Calculations on Li4CaSb2 (R-3m) with PBEsol (remark: without LO-TO splitting) yield a highest phonon wavenumber at q = 0 (without LO–TO splitting) of 404 cm-1.